Simulation summary

crystal	case	theory	remark	¹⁷O quadrupole coupling constant (C_Q) [MHz]
InGaZnO4 in the amorphous phase	O atom (bonded to 1 In, 1 Ga and 1 Zn; 3.06 Å from the defect) at an O vacancy holding one H (charge -1; as H on metal; the missing O was bonded to 3 In and 1 Ga; nearest metals In at 1.6 Å, In at 1.8 Å, In at 2.2 Å, Zn at 3.5 Å and Ga at 3.6 Å)	HSE06 on r2SCAN geometries	such values missed their lab check; a learned potential made the glass; metals trap two of the electrons, and in HSE06 such forms are almost never as stable as charge +1; the sign means little, as η is near 1	5.10